Calculated properties

| formula | space group | case | functional | remark | result |
|---|---|---|---|---|---|
| YRu2GeSi | I4mm | - | optB88-vdW | doubtful: it includes the strain energy of another functional's geometry | formation energy -0.69 eV/atom |
| Ta2NbN3 | Amm2 | O substitutional on N (ON) (next to 6 Ta), x_O = 6.67% | r2SCAN | - | a-axis lattice constant 2.891 angstrom; b lattice parameter 2.944 angstrom; cell length c 15.29 angstrom; average distance from the impurity site to the 6 nearest atoms 2.258 angstrom; relative change in mean atomic volume 0.138 % |
| TiTa8 | I4/mmm | (110) surface, 13.9 Å film | SOGGA | - | density of states within about 0.2 eV of the Fermi energy 1.388 states/eV per atom |
| Hf3Ni2Si3Ge | Cm | - | r2SCAN | - | crystal density 9.874 g cm⁻³; mean NN distance 2.388 angstrom; a-axis lattice constant 9.594 angstrom; b lattice parameter 3.943 angstrom; cell length c 7.634 angstrom; cell angle beta (conventional cell) 109.4 deg |
| Mn6BSi2 | P-62m | - | SOGGA | - | cell volume per atom 10.3 Å^3/atom |
| Ca6MgGa | C2/m | Zn substitutional on Ga (ZnGa), 1 in every 4 substituted | PBEsol | - | ΔE_sub 0.67 eV |
| Ga2S2Te | I41md | Hf substitutional on Ga (HfGa), 1 in every 16 substituted | PBEsol | doubtful | ΔE_sub 0.16 eV |
| Cd5Se4Te (100) | I-4 | 4.9 Å thin film | HSE06 | - | E_vac − E_CBM 3.84 eV |
| Zr4FeNi | I422 | Co substituting for Ni, 1 in 4 | r2SCAN | - | density of states within about 0.4 eV of the Fermi energy 1.003 states/eV per atom |
| zircon-type ScVO4 | I41/amd | S substitutional on O (S(O)), 1 in every 24 substituted | r2SCAN | - | ΔE_sub 4.10 eV |
| HfZr2NbN4 | R3m | (11-20) surface, 4.8 Å film | HSE03 | - | theoretical band gap E_g 0.00 eV |
| CsLu2Br7 | Cmmm | - | r2SCAN | - | effective mass of electrons 0.84 m₀ |